Simulation summary

We ran r2SCAN+rVV10 on a manganese cluster of 5 atoms on Ru(0001) precovered with a complete H layer in fcc threefold hollows (lowest flat-lying form) and found that its minimum Mn–Mn distance within the cluster is 2.61 Å, its nearest-neighbor distance to a surface H atom is 1.95 Å, its sum of the Bader charges of the cluster atoms is 2.64 e, its cluster net spin magnetic moment from Hirshfeld analysis is 4.0 μB and its cluster–substrate binding energy excluding the relaxation of the detached cluster (positive = bound) is 10.37 eV.